Crystal  Symmetry  Case  Method  Remark  Surface energy referenced to the bulk and molecular H2 [J/m²]
zinc-blende SiGe (110)  -  H-terminated 7.8 Å slab  r2SCAN+rVV10  doubtful: it includes the strain energy of another functional's geometry  0.347
2H-SiC (10-10)  -  H-terminated 13.4 Å slab  LDA  -  -0.271
Ge5Si (100)  Imm2, #44  H-terminated 6.0 Å slab  LDA  -  0.138
diamond cubic Si (110)  -  H-terminated 17.4 Å slab  PET-OMat-S (machine-learned potential)  -  0.088